At the r²SCAN+rVV10//rev-vdW-DF2 level, Mo(NH3)I2* decomposition to Mo(NH3)I* + I* over Mo/N-terminated β-Mo2N(001) (remark: this method puts whole depositions too far uphill) shows a reaction energy (each species adsorbed separately) of -0.22 eV.

According to ωB97M-V//ωB97X-D3(BJ), the gas-phase addition MoO2(acac)2 + BH3 → MoH(O)(BH2O)(acac)2 (acac: acetylacetonate) (remark: not checked against measurements) has a reaction enthalpy at 298 K of -68.3 kJ/mol, a Gibbs energy of reaction at 100 °C and 1 bar of -13.7 kJ/mol, a Gibbs energy of reaction at 200 °C and 1 bar of 1.3 kJ/mol, a Gibbs energy of reaction at 300 °C and 1 bar of 16.3 kJ/mol and a Gibbs energy of reaction at 400 °C and 1 bar of 31.1 kJ/mol.